Calculated properties

GGA-PBEsol gives polar o-ZrO$_2$ with 12.5% of the cations replaced by Y and 3.12% of the O sites left vacant as compensation (fully relaxed, single Zr$_{28}$Y$_4$O$_{62}$ SQS) (remark: not checked against measurements; a more distorted form of the stress-free polar phase is lower) a Hill bulk modulus of 202 GPa and a Hill shear modulus of 87 GPa.
GGA-PBEsol gives polar o-HfO$_2$ with 12.5% of the cations replaced by Fe and 3.12% of the O sites left vacant as compensation (fully relaxed, single Hf$_{28}$Fe$_4$O$_{62}$ SQS) (remark: not checked against measurements; the gap is narrow, which makes responses unsure) a Hill bulk modulus of 182 GPa and a Hill shear modulus of 85 GPa.
LDA gives polar o-HfO$_2$ with 18.8% of the cations replaced by In and 4.69% of the O sites left vacant as compensation (fully relaxed, single Hf$_{26}$In$_6$O$_{61}$ SQS) (remark: not checked against measurements; the polar phase is strongly distorted) a Hill bulk modulus of 206 GPa and a Hill shear modulus of 84 GPa.
r2SCAN+rVV10 gives Pca2_1 ZrO$_2$:Sn with 6.25% Sn on the cation sublattice and 3.12% uncompensated O vacancies on the O sublattice (fully relaxed, single Zr$_{30}$Sn$_2$O$_{62}$ SQS) (remark: not checked against measurements) a Hill bulk modulus of 185 GPa and a Hill shear modulus of 97 GPa.
HSE gives polar orthorhombic (Pca21) ZrO2 with Al on 6.25% of the cation sites, compensating vacancies on 1.56% of the O sites and uncompensated vacancies on 1.56% of the O sites (stress-free, one quasi-random Zr30Al2O62 cell) (remark: not checked against measurements; uncertain, as one strain is very soft) a Hill bulk modulus of 192 GPa and a Hill shear modulus of 88 GPa.
r2SCAN+rVV10 predicts that polar orthorhombic (Pca21) Hf0.5Zr0.5O2 with La on 12.5% of the cation sites, Ce on 6.25% of the cation sites and compensating vacancies on 3.12% of the O sites (stress-free, one quasi-random Hf13Zr13La4Ce2O62 cell) (remark: not checked against measurements; the polar phase is strongly distorted) has a Hill bulk modulus of 203 GPa and a Hill shear modulus of 88 GPa.
r2SCAN+rVV10 predicts that lanthanum–gadolinium co-doped tetragonal ZrO$_2$ (P42/nmc), on 6.25% and 6.25% of cation sites respectively, with 3.12% of O sites vacant as compensation (fully relaxed, single Zr$_{28}$La$_2$Gd$_2$O$_{62}$ SQS) (remark: not checked against measurements) has a Hill bulk modulus of 195 GPa and a Hill shear modulus of 69 GPa.
HSE predicts that polar orthorhombic (Pca21) HfO2 with Al on 12.5% of the cation sites, Ti on 6.25% of the cation sites and compensating vacancies on 3.12% of the O sites (stress-free, one quasi-random Hf26Al4Ti2O62 cell) (remark: not checked against measurements; the polar phase is strongly distorted; uncertain, as one strain is very soft) has a Hill bulk modulus of 138 GPa and a Hill shear modulus of 60 GPa.
LDA predicts that Gd,Sc-codoped polar orthorhombic (Pca2_1) HfO$_2$ with Gd on 6.25% and Sc on 6.25% of the cation sites and compensating vacancies on 3.12% of the O sites (fully relaxed, single Hf$_{28}$Gd$_2$Sc$_2$O$_{62}$ SQS) (remark: not checked against measurements) has a Hill bulk modulus of 226 GPa and a Hill shear modulus of 101 GPa.
r2SCAN+rVV10 predicts that ZrO$_2$ in the monoclinic P21/c phase with cation-site fractions of 6.25% Gd and 6.25% Ga and a compensating O-site vacancy fraction of 3.12% (fully relaxed, single Zr$_{28}$Gd$_2$Ga$_2$O$_{62}$ SQS) (remark: not checked against measurements) has a Hill bulk modulus of 169 GPa and a Hill shear modulus of 78 GPa.
r²SCAN predicts that polar orthorhombic (Pca21) HfO2 with Al on 6.25% of the cation sites and F on 3.12% of the anion sites (stress-free, one quasi-random Hf30Al2O62F2 cell) (remark: not checked against measurements) has a Hill bulk modulus of 199 GPa and a Hill shear modulus of 101 GPa.
r2SCAN+rVV10 gives Y,Ti-codoped polar orthorhombic (Pca2_1) Hf$_{0.5}$Zr$_{0.5}$O$_2$ with Y on 12.5% and Ti on 6.25% of the cation sites and compensating vacancies on 3.12% of the O sites (fully relaxed, single Hf$_{13}$Zr$_{13}$Y$_4$Ti$_2$O$_{62}$ SQS) (remark: not checked against measurements) a Hill bulk modulus of 211 GPa and a Hill shear modulus of 91 GPa.
r2SCAN+rVV10 gives monoclinic (P21/c) Hf0.5Zr0.5O2 with Ti on 25% of the cation sites (stress-free, one quasi-random Hf12Zr12Ti8O64 cell) (remark: not checked against measurements) a Hill bulk modulus of 167 GPa and a Hill shear modulus of 88 GPa.
r2SCAN+rVV10 gives tetragonal (P42/nmc) Hf0.5Zr0.5O2 with Y on 12.5% of the cation sites and Nb on 12.5% of the cation sites (stress-free, one quasi-random Hf12Zr12Y4Nb4O64 cell) (remark: not checked against measurements) a Hill bulk modulus of 198 GPa and a Hill shear modulus of 62 GPa.
GGA-PBEsol gives Sc,F-codoped polar orthorhombic HfO$_2$ (Pca2₁) with Sc on 3.12% of cation sites and F on 1.56% of anion sites (fully relaxed, single Hf$_{31}$ScO$_{63}$F SQS) (remark: not checked against measurements) a Hill bulk modulus of 219 GPa and a Hill shear modulus of 112 GPa.
HSE predicts that the polar Pca2₁ phase of Hf$_{0.5}$Zr$_{0.5}$O$_2$ with 25 cat.% Ce (fully relaxed, single Hf$_{12}$Zr$_{12}$Ce$_8$O$_{64}$ SQS) (remark: not checked against measurements; the polar phase is strongly distorted) has a Hill bulk modulus of 206 GPa and a Hill shear modulus of 92 GPa.